Ti4N3 (C2/m, #12); r2SCAN meta-GGA; elastic constant C11 426 GPa; elastic constant C12 96.4 GPa; elastic constant C13 174 GPa; elastic constant C22 485 GPa; elastic constant C23 131 GPa; elastic constant C33 425 GPa
RhPtAu2Bi6 (P2_1/c, #14); r2SCAN+rVV10; heat of formation -0.1 eV/atom
MnAlBr5 (C2/c, #15); HSE06 hybrid DFT; calculated Eg^dir 4.30 eV
Mn2RuAs (F-43m, #216); r2SCAN meta-GGA; magnetization M 0.0 μ_B/atom
K2Li14Zr3O14 (Immm, #71); r2SCAN meta-GGA; rigidity modulus 53.6 GPa; elastic modulus (E) 134 GPa; Poisson's coefficient ν 0.25; density ρ 3.18 g/cm^3; incompressibility K 87.9 GPa; AU 0.25
Sc4NiPd2Ag (R-3m, #166); r2SCAN meta-GGA; real relative permittivity (n² − k²) at 633 nm -3.0; imaginary part of the dielectric constant at a wavelength of 633 nm 7.1
BaCu2Si3 (Cmcm, #63); r2SCAN meta-GGA; average QTAIM atomic volume of Ba 23.8 Å³; average QTAIM atomic volume of Cu 15.6 Å³; average QTAIM atomic volume of Si 19.7 Å³
Ca(OH)Cl (P63mc); r2SCAN meta-GGA; Vzz at the Cl nucleus 1.74 ×10²¹ V/m²; (Vxx − Vyy)/Vzz at the Cl site 0.00; Cl quadrupolar coupling constant CQ (absolute value) 3.44 MHz; highest-frequency Cl NQR line 1.72 MHz
ScV2Ru5B2 (Cmmm, #65); r2SCAN meta-GGA; nearest-neighbour bond length d(Ru–B) 2.17 Å; nearest-neighbour bond length d(V–Ru) 2.53 Å; nearest-neighbour bond length d(Sc–B) 2.61 Å; nearest-neighbour bond length d(V–B) 2.62 Å
RbCeScSe5 (Cmcm, #63); r2SCAN+rVV10 shifted to the HSE06 gap; index of refraction for a-polarized light (589 nm) 3.53; nb(589 nm) 3.57; refractive index n in the crystallographic c direction at λ = 589 nm 3.09
Ta5CrMn4 (P4/mmm, #123); r2SCAN meta-GGA; orbital-resolved DOS at EF for Ta 5d (eV⁻¹ per Ta atom) 0.16; orbital-resolved DOS at EF for Cr 3d (eV⁻¹ per Cr atom) 0.69; orbital-resolved DOS at EF for Mn 3d (eV⁻¹ per Mn atom) 0.27
K3Sc3ZrSe8 (R-3m); r2SCAN+rVV10; electron DOS mass mde 0.86 m0; effective DOS Nc (T = 300 K) 2e+19 cm⁻³; energy offset of the second conduction band from the first 0.08 eV; mh 0.56 m0; hole density-of-states effective mass 1.4 m0; effective DOS Nv (T = 300 K) 4.2e+19 cm⁻³
Ir2VGa (P4/mmm, #123); r2SCAN meta-GGA (remark: metallic, and in good metals electrons carry most of the heat); bulk modulus divided by modulus of rigidity 2.13; longitudinal wave speed cL 5.28 km/s; shear wave velocity 2.84 km/s; average sound velocity 3.17 km/s; Debye temperature TD 393 K; amorphous limit of the lattice thermal conductivity 1.1 W/m-K
YAg(SeO4)2 (R-3, #148); r2SCAN meta-GGA; O 2p electron count per atom (filled states) 4.9; VBM-referenced center of mass of the occupied O 2p partial DOS -2.47 eV
LiMnPO4·H2O (Pna21); r2SCAN+U; nearest-neighbour bond length d(H–O) 0.97 Å; nearest-neighbour bond length d(P–O) 1.54 Å; nearest-neighbour bond length d(Li–O) 1.92 Å; nearest-neighbour bond length d(Mn–O) 2.02 Å
MnRuSn4 (I4/mcm, #140); r2SCAN meta-GGA; density of states at the Fermi energy 0.11 per eV per atom
MgCd(NO2)4·2H2O (C2/c, #15); r2SCAN shifted to the HSE06 gap; optical absorption edge at 1 μm⁻¹ (direct transitions only) 4.66 eV; calculated optical absorption onset relative to Eg 0.13 eV; optical absorption edge at 10 μm⁻¹ (direct transitions only) 6.37 eV; α at 589 nm (direct transitions only) 0.00 per μm; η_max of an ideal 0.5 μm thick solar cell (direct transitions only) 0.0 %
La2MgZn3 (P-3m1); r2SCAN meta-GGA; heat of formation -0.3 eV/atom
V4CH3 (R-3m, #166); r2SCAN meta-GGA; average partial charge on vanadium by Bader partitioning 0.97 e; average partial charge on carbon by Bader partitioning -1.77 e; average partial charge on hydrogen by Bader partitioning -0.70 e
Cu2CdSiTeSe3 (Cm, #8); r2SCAN meta-GGA; electron DOS mass mde 0.11 m0; effective DOS Nc (T = 300 K) 9.5e+17 cm⁻³; energy offset of the second conduction band from the first 1.10 eV; mh 0.71 m0; hole density-of-states effective mass 1.4 m0; effective DOS Nv (T = 300 K) 4e+19 cm⁻³
Na2SrMnV2O8 (P2_1/c, #14); r2SCAN+U; hole effective mass along the c axis 2.4 m0; mh* along b 7.8 m0
SnSbTe2 (P4/mmm, #123); r2SCAN+rVV10; bare plasma frequency ωpl 6.63 eV; r.m.s. Fermi speed 9.30 ×10⁵ m/s; ρ0 × λ 11.7 ×10⁻¹⁶ Ω m²; minimum plasma energy ħω_p 6.56 eV; largest principal plasma frequency 6.76 eV; resistivity–mean free path product along the best axis 11.7 ×10⁻¹⁶ Ω m²
NbPd6Zn (P4/mmm, #123); r2SCAN meta-GGA; nearest-neighbour bond length d(Nb–Pd) 2.74 Å; distance between nearest palladium atoms 2.74 Å; nearest-neighbour bond length d(Pd–Zn) 2.77 Å
Cu2HgI5 (P1, #1); HSE06 hybrid DFT; calculated energy band gap 0.5 eV